Calculated properties

Compound, Space group, Method, Result, experiment
CsErCdTe3, Cmcm, r2SCAN+rVV10, energy spacing of the two uppermost valence bands 0.06 eV, -
InAu2Ce, "Fm-3m, cubic", r²SCAN, formation enthalpy -0.7 eV/atom, -
GeS, "Cmcm, orthorhombic", r2SCAN+SOC, r2SCAN band gap with spin-orbit coupling 0.53 eV, GeS (Pnma): band gap = 1.8 eV (300 K)
Ru5MoSc4, "P4/mmm, tetragonal", r²SCAN, "ε″ (interband, 3 eV) 20; ε″ (interband, 5 eV) 14", -
double perovskite UZnSr2O6, -, r²SCAN, magnitude of the Zn quadrupole coupling constant 1.40 MHz; highest Zn NQR frequency 0.384 MHz; Vzz at the U nucleus 5.46 ×10²¹ V/m²; EFG asymmetry (U) 0.86, -
HgCa2O2Cl2, "C2/m, monoclinic", r²SCAN, stiffness coefficient c11 123 GPa; stiffness coefficient c12 25.5 GPa; stiffness coefficient c13 35.6 GPa; stiffness coefficient c22 82.2 GPa; stiffness coefficient c23 32.5 GPa; stiffness coefficient c33 76.6 GPa, -
TcSc2Na2O6, "C2/m, monoclinic", r²SCAN, computed smallest direct gap 2.16 eV, -
Ti4MgSe8, "R-3m, rhombohedral", HSE, largest sphere-integrated Ti moment magnitude 0.81 μ_B, -
AlAgSe2, "P42/m, tetragonal", r2SCAN+rVV10, Vzz at the Se nucleus 1.68 ×10²¹ V/m²; EFG asymmetry (Se) 0.87, -
Rb4BrCl3, "Cmmm, orthorhombic", r2SCAN+rVV10, volume per atom 36 Å3/atom, -
VSnMg2O6, "P1, triclinic", r2SCAN+U, fully spin-polarised energy range at the top of the valence band 1.47 eV; spin splitting between the conduction band edges 0.71 eV, -
Zn8Nb3Ta, "P3m1, trigonal", r²SCAN, formation enthalpy -0.2 eV/atom, -
EuKCs2F6, "Fm-3m, cubic", r²SCAN, magnetic moment per atom 0.6 μ_B/atom, -
InRhBa, "Pnma, orthorhombic", r²SCAN, "ε″ (interband, 3 eV) 11; ε″ (interband, 5 eV) 3.6", -
Bi2CdCaBa, "Cmc21, orthorhombic", r2SCAN+rVV10, hole effective mass along the c axis 0.10 m₀; hole eff. mass (a direction) 0.52 m₀; mh* (∥ b) 0.62 m₀, -
C3H4CdIN3S, "P21/c, monoclinic", r2SCAN+rVV10, band gap pressure coefficient 19.4 meV/GPa; computed change in band gap per unit volumetric strain -0.23 eV; computed volume deformation potential of the minimum direct band gap -0.23 eV; B 11.7 GPa, -
NiMn3V4, "Pmmm, orthorhombic", r²SCAN, "ħω_p (intraband, unscreened) 4.40 eV; minimum unscreened plasma energy over polarizations 4.05 eV; lowest plasmon energy 15.39 eV; solar absorptance of an opaque sample 44 %; luminous transmittance of a 10 nm thick film 23 %; spectral width of the indefinite-permittivity range 0.00 eV", -
VMnTlBr6, "C2, monoclinic", r2SCAN+U+rVV10, formation enthalpy -1.1 eV/atom, -
BaCrSe2F, P21/m, HSE, computed band gap 1.6 eV, -
Y2(CO3)3, I213, r²SCAN, Vzz at the Y nucleus 4.55 ×10²¹ V/m²; EFG asymmetry (Y) 0.00; Vzz at the C nucleus 2.95 ×10²¹ V/m²; EFG asymmetry (C) 0.15, -
InSc2Ge2, "P4/mbm, tetragonal", r²SCAN, "ħω_p (intraband, unscreened) 3.36 eV; minimum unscreened plasma energy over polarizations 3.18 eV; lowest plasmon energy 15.02 eV; solar absorptance of an opaque sample 44 %; luminous transmittance of a 10 nm thick film 18 %; spectral width of the indefinite-permittivity range 0.00 eV", -
LaTe2, Pma2, r2SCAN+rVV10, real dielectric function ε1(633 nm) 5.4; imaginary part of the dielectric constant at a wavelength of 633 nm 5.9, -
Sn3InCu4Ca2, "P-4m2, tetragonal", r²SCAN, "ħω_p (intraband, unscreened) 5.71 eV; minimum unscreened plasma energy over polarizations 5.48 eV; lowest plasmon energy 12.54 eV; plasmonic figure of merit −ε′/ε″ at 633 nm 0.40; solar absorptance of an opaque sample 36 %; luminous transmittance of a 10 nm thick film 38 %", -
La2YTe3, Immm, r2SCAN+rVV10, reflectance dip wavelength 480 nm; R at the reflectance dip 11 %, -
AlAuNiNb, "P4mm, tetragonal", r²SCAN, formation enthalpy -0.3 eV/atom, -
Sr2MgPt3Zn4, P-4m2, r²SCAN, mean Bader atomic volume of strontium 18.3 Å^3; mean Bader atomic volume of magnesium 7.2 Å^3; mean Bader atomic volume of platinum 29.0 Å^3; mean Bader atomic volume of zinc 17.4 Å^3, -
Ru2TaTi, "P4/mmm, tetragonal", r²SCAN, B0 247 GPa, -
SnAgYTe3, "Cmcm, orthorhombic", r2SCAN+rVV10, minimum Ag–Te interatomic distance 2.77 angstrom; minimum Y–Te interatomic distance 3.10 angstrom; minimum Sn–Te interatomic distance 3.28 angstrom, -
Bi2SbTe3, "P-3m1, trigonal", r2SCAN+rVV10, B0 32 GPa, -
Ru3Ti2Hf, "P4/mmm, tetragonal", r²SCAN, N_5d(EF) of Hf in states/(eV·Hf atom) 0.17; N_3d(EF) of Ti in states/(eV·Ti atom) 0.26; N_4d(EF) of Ru in states/(eV·Ru atom) 0.11, -
Ir3RhCa2As4, "P-4m2, tetragonal", r²SCAN, Vzz at the Ca nucleus 0.52 ×10²¹ V/m²; EFG asymmetry (Ca) 0.50; magnitude of the Ca quadrupole coupling constant 0.511 MHz; highest Ca NQR frequency 0.107 MHz; Vzz at the Rh nucleus -3.08 ×10²¹ V/m²; EFG asymmetry (Rh) 0.00, -
PtIrCaGe2, "P4/nmm, tetragonal", r²SCAN, mean Bader atomic volume of calcium 13.2 Å^3; mean Bader atomic volume of iridium 21.9 Å^3; mean Bader atomic volume of platinum 25.2 Å^3; mean Bader atomic volume of germanium 15.5 Å^3, -